First-principles data

La6AgSn in I4/mmm by DFT (r2SCAN) -> imaginary dielectric function ε_2 (interband only) at 0.5 eV 97, imaginary dielectric function ε_2 (interband only) at 0.75 eV 68, imaginary dielectric function ε_2 (interband only) at 1 eV 52, imaginary dielectric function ε_2 (interband only) at 1.25 eV 41, imaginary dielectric function ε_2 (interband only) at 1.5 eV 32, imaginary dielectric function ε_2 (interband only) at 2 eV 22
hexagonal BaAg₄In₆ in #187 by DFT (r2SCAN) -> imaginary dielectric function ε_2 (interband only) at 3 eV 8.7, imaginary dielectric function ε_2 (interband only) at 5 eV 2.3
Sc6ZnIn in P4/mmm by DFT (r2SCAN) -> imaginary dielectric function ε_2 (interband only) at 0.5 eV 46, imaginary dielectric function ε_2 (interband only) at 0.75 eV 40, imaginary dielectric function ε_2 (interband only) at 1 eV 36, imaginary dielectric function ε_2 (interband only) at 1.25 eV 35, imaginary dielectric function ε_2 (interband only) at 1.5 eV 27, imaginary dielectric function ε_2 (interband only) at 2 eV 13
orthorhombic Mg₂ZrRh₂ in #65 by DFT (r2SCAN) -> imaginary dielectric function ε_2 (interband only) at 3 eV 12, imaginary dielectric function ε_2 (interband only) at 5 eV 9.6
NbPd2Pt in Pmmn by DFT (r2SCAN) -> imaginary dielectric function ε_2 (interband only) at 3 eV 31, imaginary dielectric function ε_2 (interband only) at 5 eV 8.7
monoclinic La₃RhNTe in #11 by r²SCAN+rVV10 -> imaginary dielectric function ε_2 (interband only) at 3 eV 10, imaginary dielectric function ε_2 (interband only) at 5 eV 8.7
tetragonal Ba₂PdAu₃Sb₄ in #115 by r²SCAN+rVV10 -> imaginary dielectric function ε_2 (interband only) at 0.5 eV 72, imaginary dielectric function ε_2 (interband only) at 0.75 eV 46, imaginary dielectric function ε_2 (interband only) at 1 eV 25, imaginary dielectric function ε_2 (interband only) at 1.25 eV 11, imaginary dielectric function ε_2 (interband only) at 1.5 eV 9.6, imaginary dielectric function ε_2 (interband only) at 2 eV 12
tetragonal ordered Hf₀.₂Zr₀.₈N in #87 by DFT (r2SCAN) -> imaginary dielectric function ε_2 (interband only) at 3 eV 0.67, imaginary dielectric function ε_2 (interband only) at 5 eV 3.5
hexagonal VRh₃ in #194 by DFT (r2SCAN) -> imaginary dielectric function ε_2 (interband only) at 3 eV 27, imaginary dielectric function ε_2 (interband only) at 5 eV 7.5
tetragonal SrMg₂In₉ in #123 by DFT (r2SCAN) -> imaginary dielectric function ε_2 (interband only) at 3 eV 6.7, imaginary dielectric function ε_2 (interband only) at 5 eV 1.7
Sc2InAl5 in Amm2 by DFT (r2SCAN) -> imaginary dielectric function ε_2 (interband only) at 3 eV 20, imaginary dielectric function ε_2 (interband only) at 5 eV 9.4
orthorhombic ZrRhCu in #44 by DFT (r2SCAN) -> imaginary dielectric function ε_2 (interband only) at 0.5 eV 22, imaginary dielectric function ε_2 (interband only) at 0.75 eV 45, imaginary dielectric function ε_2 (interband only) at 1 eV 24, imaginary dielectric function ε_2 (interband only) at 1.25 eV 13, imaginary dielectric function ε_2 (interband only) at 1.5 eV 12, imaginary dielectric function ε_2 (interband only) at 2 eV 15